## TaSi2 (P3112)
r2SCAN meta-GGA results
lattice constant a: 4.781 Å
lattice constant c: 6.560 Å

## GaInO3 (R32, no. 155), zinc substituting for indium (Zn_In), 1 in 8
DFT (PBE) results
lattice constant a: 5.323 Å
lattice constant c: 14.09 Å
mean distance from the doped site to its 6 nearest neighbours: 2.177 Å
change in volume per atom: -1.043 %

## Bi2TlCsO4 (C2, no. 5)
DFT (PBE) results
lattice constant a: 7.894 Å
lattice constant b: 11.12 Å
lattice constant c: 5.932 Å
density: 6.505 g/cm³
mean distance to the nearest neighbour: 2.300 Å
mean distance from Cs to its 4 nearest neighbours: 3.012 Å

## alpha-TiBr3
PBE+D3(BJ) results
lattice constant a: 6.294 Å
lattice constant c: 18.55 Å
density: 4.504 g/cm³
mean distance to the nearest neighbour: 2.568 Å
mean spacing of the layers: 6.182 Å
observed: a = 6.47, c = 18.65 Å (α, 298 K), density 4.24 g/cm³ (rhombohedral, X-ray diffraction)